* antipolar Pbca-ZrO2 with 12.5% of the host cations replaced by yttrium and 3.12% of the oxygen sites left vacant to compensate, lattice-matched to the polar phase's (111) plane under 0% biaxial strain, own minimum-energy orientation, cation disorder from a single Zr28Y4O62 SQS: HSE06 on r2SCAN+rVV10 geometries (remark: not checked against measurements; a more distorted form of the stress-free polar phase is lower) energy above the polar Pca2_1 film -15.4 meV per formula unit
* reactant complex of the gas-phase ligand exchange Cu(P(CH3)3)(acac) + Zn(C2H5)2 → Cu(P(CH3)3)(C2H5) + Zn(C2H5)(acac), singlet; acac: acetylacetonate: ωB97X-D3(BJ) interatomic distance R(Cu-O) for the bond cleaved during the reaction 1.99 Å, copper-oxygen bond order from Mayer analysis for the bond that the reaction breaks 0.76, interatomic distance R(Zn-C) for the bond cleaved during the reaction 1.98 Å, zinc-carbon bond order from Mayer analysis for the bond that the reaction breaks 0.96, r_Cu–C (bond formed during the reaction) 3.54 Å, Cu-C Mayer bond order (bond formed by the reaction) 0.00
* c-BN, H at an interstitial site adjacent to a vacant B site (H_i–Vac_B), charge -1, spin 1/2, about Cs symmetry, nucleus: B with 4 N at 1.53 to 1.58 Å, 1.53 Å from the atom with the most spin, mean of 2 alike: r2SCAN on HSE06 geometries ¹¹B quadrupolar coupling constant CQ 0.42 MHz, local spin population from Voronoi analysis -0.007 electrons
* bare (110)-oriented copper surface, Cl atom (bonded to 2 Cu of the surface) of the adsorbed product of the step MoCl5 → MoCl4* + Cl*, adsorption density 0.93 nm⁻²: RPBE ΔSCF on r2SCAN+rVV10 geometries (remark: not checked against measurements; the product may have lower forms) BE(Cl 2p3/2) + Φ(adsorbate-free surface) − BE(Cl 2p3/2, Cl bonded to H in HCl gas) -5.04 eV
* hydroxylated m-HfO2(-111), OH_t = 2.3 nm⁻² and OH_br = 2.3 nm⁻² (t = terminal, br = bridging), reaction O-H* + V(NMe2)4 → O-V(NMe2)3* + HNMe2 (first ligand exchange), surface supercell of 1.31 nm²: r2SCAN+rVV10 d(H–N) at the TS (bond formed) 1.20 Å, d(V–O) at the TS (bond formed) 2.99 Å, TS bond length of the O–H bond that is cleaved 1.30 Å, TS bond length of the V–N bond that is cleaved 2.01 Å, lower bound on ν_imag at the transition state 537 cm⁻¹
* bulk Y2O3 (Ia-3), etch reaction 1/2 Y2O3(s) + 3 CF3COOH(g) → Y(CF3COO)3(g) + 1.5 H2O(g): ωB97M-V//r2SCAN+rVV10 (remark: only r2SCAN+rVV10 has a lab check's verdict) overall reaction energy per removed atom 0.49 eV
* the reaction Rh(C2H4)2(acac)* → Rh(C2H4)(acac)* + C2H4* on Rh(111) precovered with 10.2 O per nm², 1.57 nm² cell, acac: acetylacetonate: harmonic transition-state theory on r2SCAN+rVV10//rev-vdW-DF2 (remark: the same calculation in rev-vdW-DF2 missed its lab check on clean surfaces' barriers; the energy of spin polarization is rev-vdW-DF2's; any barrier to entering the layer is left out; the slab's lower magnetic state isn't used; may be too fast, as any rise to the separated fragments isn't counted) log10(reaction probability per collision from the gas) at 300 °C, site blocking by the layer ignored 0.0
* gas-phase dissociative ionization e⁻ + Mo(MeCp)(CO) → Mo(CO) + MeCp⁺ + 2 e⁻: CCSD(T)//ωB97X-D3(BJ) (remark: not checked against measurements; some of this molecule's thresholds have a large triples correction; a ground state's spin is unsure) Eth (thermochemical, 0 K) 12.41 eV
* interstitial-type O defect near the interface of a monoclinic HfO2(001) layer on non-crystalline SiO2, 0.3 Å into the monoclinic HfO2 from interface 2, bonded to 2 O at charge +2, bonded to 2 Hf + 1 Si at charge -2: TASK (remark: one site in one model; one charge is only metastable; the defect moves or rebonds away from this site; its depth differs with its charge; the same calculation in HSE06 missed its lab check) (+2/+1) charge transition level above the VBM of monoclinic HfO2 -0.61 eV
* excess chlorine atom in a-TiN, in one cell, at the most stable site, with nearby atoms Ti 2.37, Ti 2.46, Ti 2.53, Ti 2.61, N 2.67, Ti 2.77 Å away: DFT (r2SCAN) (remark: a most stable site has a host atom moved to another place, and a lower one may have been missed; a learned potential made the glass) net Bader charge of the chlorine atom -0.81 e, approximate partial atomic volume of chlorine 9.5 Å3, largest displacement magnitude among host atoms (on Ti) 4.06 Å
* the reaction SiHI* → SiI* + H* on Co/Si-terminated CoSi2(110): r2SCAN+rVV10//rev-vdW-DF2 (remark: not checked against measurements) energy change of the surface reaction, each species adsorbed on its own -0.59 eV
* CH3CH2I* → C2H5* + I* on Mo(110) precovered with 10.7 O/nm², A = 1.12 nm²: optB88-vdW//rev-vdW-DF2 (remark: the same calculation in rev-vdW-DF2 missed its lab check on clean surfaces' barriers; the layer has a lower arrangement that the search missed; the barrier may be too high, as the path starts above the reactants' lowest state; the layer rearranges into a higher form than its reference, and a lower one may exist; any barrier to entering the layer is left out) apparent activation energy relative to the gas-phase reactant -0.35 eV
* Si, substitutional Zn adjacent to substitutional Sb (Zn_Si–Sb_Si), total spin moment of 1 μB in the 0 charge state and 0 μB in the -1 charge state: HISS (remark: such values missed their lab check) ΔE_rel at q = 0, initial geometry q = -1 0.16 eV, Huang–Rhys factor in charge state 0, starting from the geometry of charge state -1 6.6, effective phonon energy ħΩ in charge state 0, along the 0/-1 configuration coordinate 24 meV, ΔE_rel at q = -1, initial geometry q = 0 0.20 eV, Huang–Rhys factor in charge state -1, starting from the geometry of charge state 0 6.9, effective phonon energy ħΩ in charge state -1, along the 0/-1 configuration coordinate 29 meV
* 3C-SiC, Pt on the Si site (Pt_Si), total spin moment of 0 μB in the +2 charge state and 1 μB in the +1 charge state: hybrid DFT (HSE06) (remark: the same atoms are lower as another defect) configuration coordinate displacement ΔQ for the +2/+1 transition 0.75 amu^½ Å, ΔR_max between charge states +2 and +1 0.06 Å
* gas-phase dissociative ionization e⁻ + AsCl2(NEt2) → AsCl(NEt2)⁺ + Cl + 2 e⁻: CCSD(T)//ωB97X-D3(BJ) (remark: not checked against measurements) Eth (thermochemical, 0 K) 9.86 eV
* hydroxylated α-Al2O3(0001) termination with 15.3 μ-OH/nm², F atom (in HF, which has no bond to the surface; bonded to H; accepting an H bond from O, donating an H bond to O) of reacted atomic F (turned into HF (with H from the slab, with no bond to the surface)), adsorption density 0.73 nm⁻²: HSE06 ΔSCF on r2SCAN+rVV10 geometries (remark: its lab check passed, but had no case like this; other products may be lower) F 1s binding energy (referenced to the vacuum level of the adsorbate-free surface, calibrated to one measured line) 689.90 eV
* α-MoTe2, I on the Te site (I_Te): DD-RSH-CAM (remark: this method missed its lab check on levels) photoluminescence linewidth at room temperature for recombination of a valence-band hole with the defect in charge state 0 0.23 eV
* otherwise clean Ge(001)-2×1 with its in-plane lattice constant strained by −1.5%, reaction GeH3* → GeH2* + H* (decomposition of an adsorbed fragment; the group's H moves to a surface Ge atom that is three or more bonds from its site) at the two atoms of one dimer (Ge-GeH3 and Ge-H), surface supercell of 2.48 nm²: HSE06-D3(BJ)//r2SCAN+rVV10 (remark: not checked against measurements) reaction energy, E(products) − E(reactants) 0.60 eV, ΔEr to the product at the lowest-energy site found -0.39 eV
* N-covered Ir(100) at a coverage of 0.9 N atoms/nm², starting from the clean surface, removal of one surface atom as Ir(g), cell area 1.18 nm²: rev-vdW-DF2//r2SCAN+rVV10 (remark: not checked against measurements; an upper bound) removal energy of the most easily removed site found, with surface species providing any ligands 8.04 eV
* AlN, Hf on the Al site adjacent to C on the N site (Hf_Al–C_N), charge -1, spin 1/2, about Cs symmetry, nucleus: Al with 4 N at 1.85 to 1.90 Å, 5.32 Å from the atom with the most spin, mean of 2 alike: hybrid DFT (HSE06) (remark: the sign means little, as η is near 1) quadrupole coupling constant CQ(²⁷Al) 3.01 MHz, electric field gradient asymmetry parameter 0.98
* CaSi2 (R-3m, rhombohedral), vacant Si site adjacent to Cl at an interstitial site (Vac_Si–Cl_i), Si vacancy at Wyckoff 6c, nearest Si neighbor at 2.38 Å: RPBE (remark: not checked against measurements) formation energy above that of the most favorable Cl site, at the Ca-rich extreme where the formation energy of a native defect falls to zero 0.00 eV, formation energy above that of the most favorable Cl site, at the Si-rich extreme where the formation energy of a native defect falls to zero 1.15 eV, ΔEf relative to the most stable Cl site (midpoint chemical potentials) 0.00 eV
* bare Ru(0001), band of the C-C stretch of CH3 bonded to C (mixed with the rock of CH3 bonded to C; symmetric N-C stretch of CH bonded to two C and N; the 2nd highest in wavenumber of 4 such; one mode per cell) at the reacting site after the step SiH3(NiPr2) → SiH3* + NiPr2*, 1.0 nm² cell: rev-vdW-DF2 (remark: the product may have lower forms) mean length of the bonds involved in the stretch 1.532 Å
* amorphous In-Ga mixed oxide with a molar In-to-Ga ratio of 1:1, O atom (bonded to 2 In and 1 Ga at 1.84 to 2.17 Å), no defects, quench #5: DFT (r2SCAN) (remark: such values missed their lab check; a learned potential made the glass) NQCC C_Q for ¹⁷O 6.20 MHz, quadrupolar asymmetry parameter ηQ 0.14
* reaction AlH(Cp)* → Al(Cp)* + H* on Al-terminated D023-ZrAl3(110): RPBE//rev-vdW-DF2 (remark: this method puts whole depositions too far uphill) energy change of the surface reaction, each species adsorbed on its own -0.10 eV
* surface reaction NiCl2* → NiCl* + Cl* on NiSi (111), Ni/Si-terminated, carrying 6.9 Cl per nm² beforehand, A = 1.16 nm²: optB88-vdW//rev-vdW-DF2 (remark: the same calculation in rev-vdW-DF2 missed its lab check on clean surfaces' barriers; the layer rearranges into a higher form than its reference, and a lower one may exist; the saddle has no imaginary mode on a rigid slab) ETS − EIS, with the adsorbed reactant as initial state 0.52 eV, activation barrier for the back reaction starting from separately adsorbed products 1.03 eV
* LaCl3(10-10), reaction La(NH2)* + 2 Cl* → La vacancy + LaCl2(NH2)(g) at a top La atom (originally bonded to 8 Cl), 1.96 nm² cell: RPBE//r2SCAN+rVV10 (remark: not checked against measurements) E_des of the etch product 2.35 eV
* InP (F-43m, cubic), Si substituting for P at the In core of a 90° Shockley partial, Burgers vector 1/6⟨112⟩, line along ⟨110⟩, glide plane (111), core structure: glide set, with the double-period reconstruction, one defect per 16.7 Å of line: DFT (r2SCAN) (remark: this method missed its lab check in Si; includes the potential of a charged line, which depends on the cell) segregation energy to the dislocation with EF at VBM + 0.54 eV, sign chosen so that positive means attraction 0.83 eV, segregation energy to the dislocation with EF at VBM + 1.03 eV, sign chosen so that positive means attraction 0.26 eV
* amorphous SiOC (9 at.% C, no H, modeled as Si42C10O64), reaction Si-C + CH3OH → Si-OCH3 + H-C of one molecule with one Si-C bond, at one 1.94 Å bond picked for a low transition state, with the attacked Si bonded to 3 O and 1 C, and the leaving C to 4 Si at angles of 106°, 110° and 114° to the bond, with the molecule beside it, before it reacts: r2SCAN+rVV10 (remark: the glass is a bond-switching model) partial charge of the attacked silicon from Bader analysis 3.09 e, Bader charge on the leaving C atom -2.71 e, Bader charge q of the O from the incoming molecule -1.21 e, net atomic charge of the transferred H from Bader analysis 0.63 e
* fluorinated m-ZrO2(-111), F areal density 18.0 × 10¹⁴ cm⁻², reaction Zr* + F* + iPrOH(g) → Zr(OiPr)* + HF(g) at a top Zr atom (originally bonded to 6 F; already out on the surface, 6.4 Å from its lattice site), rebuilt surface structure, A_cell = 1.33 nm²: r2SCAN+rVV10 (remark: not checked against measurements; includes a rearrangement of the surface; the surface has many rebuilt forms, and lower ones may exist; the surface is metastable, as it has a lower form) ligand uptake energy (negative = exothermic) -0.02 eV
* (110)-oriented rutile TiO2 with a bare surface, etch step *TiF + HF(g) → *TiF-F + H (on 1 O) (HF splitting its H-F bond; once the site has reacted with 1 HF), cell area 1.15 nm²: transition-state theory on rev-vdW-DF2//r2SCAN+rVV10 (remark: not checked against measurements; a higher saddle may lie on the way; sensitive to the slab's thickness) log10 r (r in s⁻¹ per free site) from the gas phase at 1 Torr, 250 °C 1.9, log10 r (r in s⁻¹ per free site) from the gas phase at 1 Torr, 600 °C 2.2, log10 of the rate constant (s⁻¹) from the adsorbed state at 25 °C -0.5, log10 of the rate constant (s⁻¹) from the adsorbed state at 250 °C 5.4, log10 of the rate constant (s⁻¹) from the adsorbed state at 600 °C 8.6
* alpha-quartz SiO2 (P3221), Al on Si's site next to interstitial Na, charge 0, atom: Al with 4 O at 1.70 to 1.77 Å, part of the defect: DFT (r2SCAN) net Bader charge on Al in the ground state 2.51 e
* amorphous InGaZnO4, one Ar atom, at one cell's bottleneck, in a ring of 3 Ga, 1 In, 1 Zn and 5 O atoms, centred 1.09 Å from the nearest atom of the undisturbed glass, closest contact Ar to O 2.53 Å: transition-state theory on r2SCAN+rVV10 (remark: not checked against measurements; a learned potential made the glass; bonds of the glass change; a lower path may be missing; the top is approximate, as no saddle converged; uncertain by an order of magnitude or more; a real film may be far more permeable) log10 permeability coefficient (mol m⁻¹ s⁻¹ Pa⁻¹) for that cell at 25 °C, dilute gas -82.2, log10 permeability coefficient (mol m⁻¹ s⁻¹ Pa⁻¹) for that cell at 200 °C, dilute gas -57.1, log10 permeability coefficient (mol m⁻¹ s⁻¹ Pa⁻¹) for that cell at 400 °C, dilute gas -44.4